DFT results

DFT-PBE gives YCrO₄ (yttrium chromate(V)) in #88 an electronic density of states near the Fermi level (within about 0.4 eV) of 0.332 states/eV per atom, a spin polarization near the Fermi level of 98.53 % and a highest spin moment of any atom of 0.762 μB. DFT-PBE gives aluminum substituting for cadmium (Al_Cd) in CdSnSbBi in #160 (14.3% Al substitution) an electronic density of states near the Fermi level (within about 0.4 eV) of 0.171 states/eV per atom. r2SCAN+SOC gives arsenic substituting for sulfur (As_S) (site 3 of 3) in MoTaS₃Se in #156 (sublattice concentration 1/12) an electronic density of states near the Fermi level (within about 0.4 eV) of 0.344 states/eV per atom. DFT-PBE predicts that hafnium substituting for niobium (Hf_Nb) in Nb₂TaCN₂ in #71 (10% Hf substitution) has an electronic density of states near the Fermi level (within about 0.4 eV) of 0.398 states/eV per atom. DFT-PBEsol predicts that Zr substituting for Ta (site 2 of 3) in Ta3NbN4 in Pmm2 (1 in 12) (remark: doubtful) has an electronic density of states near the Fermi level (within about 0.4 eV) of 0.164 states/eV per atom. PBEsol+U gives EuMnCoAs2 in I-4m2 (remark: doubtful) an electronic density of states near the Fermi level (within about 0.4 eV) of 0.699 states/eV per atom and a spin polarization near the Fermi level of 6.44 %. PBE+D3(BJ) gives TaSnSe4 in P-3m1 an electronic density of states near the Fermi level (within about 0.4 eV) of 0.315 states/eV per atom. optB88-vdW predicts that TiNb3Al2C2 in P3m1 has an electronic density of states near the Fermi level (within about 0.4 eV) of 0.372 states/eV per atom. LAK predicts that hafnium substituting for titanium (Hf_Ti) in TiN (titanium nitride) (sublattice concentration 1/16) has an electronic density of states near the Fermi level (within about 0.4 eV) of 0.392 states/eV per atom. DFT-PBE predicts that a neutral Te-on-Ni antisite in 1T-NiTe2 in P-3m1 (27-atom cell) has an electronic density of states near the Fermi level (within about 0.4 eV) of 0.544 states/eV per atom. DFT-PBEsol predicts that gold substituting for copper (Au_Cu) in CuAl in #194 (25% Au substitution) has an electronic density of states near the Fermi level (within about 0.4 eV) of 0.268 states/eV per atom. PW91 gives LiAg7 in Fm-3m an electronic density of states near the Fermi level (within about 0.4 eV) of 0.300 states/eV per atom. DFT-PBEsol predicts that ZrTi2 in P6/mmm has an electronic density of states near the Fermi level (within about 0.4 eV) of 1.140 states/eV per atom. DFT-PBEsol predicts that a neutral Mg-on-Ga antisite (next to 4 Ga and 4 K) in K2Mg3Ga3 in R3m (32-atom cell) has an electronic density of states near the Fermi level (within about 0.4 eV) of 0.305 states/eV per atom. DFT-PBEsol gives a neutral vacant titanium site (Va_Ti) in TiZrHfN₃ in #107 (calculated in a cell of 30 atoms) an electronic density of states near the Fermi level (within about 0.4 eV) of 0.276 states/eV per atom. DFT-r2SCAN predicts that a neutral In vacancy in AgCuIn4 in I422 (24-atom cell) has an electronic density of states near the Fermi level (within about 0.4 eV) of 0.396 states/eV per atom. PBE+D3(BJ) gives WMo2VS6O2 in Cm an electronic density of states near the Fermi level (within about 0.4 eV) of 0.170 states/eV per atom and a mixing energy relative to WMo₂VS₈ and WMo₂VO₈ in the Cm structure of 39.69 meV atom⁻¹. DFT (LDA) predicts that SnHfS₂Se₂ in #10 (biaxially strained by +0.5% in the (100) plane) has an electronic density of states near the Fermi level (within about 0.4 eV) of 0.185 states/eV per atom. DFT (LDA) gives a neutral vacant nickel site (Va_Ni) in NiFeLi₂O₄ in #119 (calculated in a cell of 32 atoms) an electronic density of states near the Fermi level (within about 0.4 eV) of 0.405 states/eV per atom, a spin polarization near the Fermi level of -37.05 %, a net spin magnetic moment per cell of 12.84 μB and a highest spin moment of any atom of 2.645 μB. DFT-PBEsol predicts that Ru₂Hf₃ in #147 has an electronic density of states near the Fermi level (within about 0.4 eV) of 0.836 states/eV per atom. DFT (LDA) gives Cd substituting for Sc (12-fold site) in ScBAs2 in Cm (1 in 9) an electronic density of states near the Fermi level (within about 0.4 eV) of 0.290 states/eV per atom. DFT (LDA) predicts that AlGaPSb in #160 has an electronic density of states near the Fermi level (within about 0.4 eV) of 0.053 states/eV per atom. PBE+D3(BJ) predicts that a neutral vacant sulfur site (Va_S) (next to 3 W) in WTaS₄ in #187 (calculated in a cell of 24 atoms) has an electronic density of states near the Fermi level (within about 0.4 eV) of 0.386 states/eV per atom. DFT-PBE predicts that Zr substituting for Hf (site 1 of 3) in Hf5TiN6 in P4/mmm (20% Zr) has an electronic density of states near the Fermi level (within about 0.4 eV) of 0.337 states/eV per atom. RPBE predicts that Nb₄C₂PS in #187 (biaxially strained by +2.4% in the (0001) plane) has an electronic density of states near the Fermi level (within about 0.4 eV) of 0.394 states/eV per atom. DFT-PBE predicts that oxygen substituting for nitrogen (O_N) (site 5 of 6) in CrMo₇N₈ in #8 (sublattice concentration 1/16) has an electronic density of states near the Fermi level (within about 0.4 eV) of 0.420 states/eV per atom, a spin polarization near the Fermi level of 0.01 %, a net spin magnetic moment per cell of 0.424 μB and a highest spin moment of any atom of 0.611 μB. revPBE predicts that gallium substituting for silicon (Ga_Si) (site 1 of 2) in Fe₃Mn₃Si₂ in #187 (16.7% Ga substitution) has an electronic density of states near the Fermi level (within about 0.4 eV) of 0.977 states/eV per atom, a spin polarization near the Fermi level of 4.18 %, a net spin magnetic moment per cell of 28.01 μB and a highest spin moment of any atom of 1.614 μB. DFT-r2SCAN gives neutral oxygen in an interstitial position (Oᵢ) in L12 PbPt₃ (calculated in a cell of 32 atoms) an electronic density of states near the Fermi level (within about 0.4 eV) of 0.406 states/eV per atom. DFT-PBEsol gives a neutral N interstitial in bcc Fe in Im-3m (32-atom cell) an electronic density of states near the Fermi level (within about 0.4 eV) of 0.933 states/eV per atom, a spin polarization near the Fermi level of 21.91 %, a net spin magnetic moment per cell of 67.16 μB and a highest spin moment of any atom of 2.254 μB. PW91 predicts that IrAl3 in Pm-3m has an electronic density of states near the Fermi level (within about 0.4 eV) of 0.285 states/eV per atom. AM05 predicts that Ni₂LaAs₂ in #129 has an electronic density of states near the Fermi level (within about 0.4 eV) of 0.465 states/eV per atom. DFT-PBE predicts that GaMo₆As in #200 has an electronic density of states near the Fermi level (within about 0.4 eV) of 0.521 states/eV per atom.